Calculated properties

r2SCAN with HSE06 band edges gives Mn on W's site in SrWON2 in P1 (site 1a at 0.1 0.16 0.61, in equilibrium with the phases into which the crystal would decompose) (remark: further charges may be stable) a ΔEf(q = +1) with the Fermi energy at the VBM of 3.45 eV, a ΔEf(q = 0) with the Fermi energy at the VBM of 3.96 eV, a ΔEf(q = -1) with the Fermi energy at the VBM of 4.41 eV, a ΔEf(q = -2) with the Fermi energy at the VBM of 5.08 eV and a ΔEf(q = -3) with the Fermi energy at the VBM of 6.68 eV.